First-principles data

When bis(cyclopentadienyl)ruthenium adsorbed on a full inhibitor layer of butanal (bound by butanal → C4H8O*; 0.9 per nm²) on amorphous Si$_3$N$_4$ with 4.3 NH$_2$ and 4.3 NH per 100 Å² of surface (surface cell area 1.16 nm²) is calculated with rev-vdW-DF2//r2SCAN+rVV10 (remark: not checked against measurements; one patch of a glass that a learned potential made; the slab has a lower form), the non-dissociative adsorption energy (negative if bound) is -0.79 eV.